First-principles data

r2SCAN meta-GGA run on trigonal Ti2C (dititanium carbide) (P-3m1) finished: theoretical VBM–CBM gap = 0.00 eV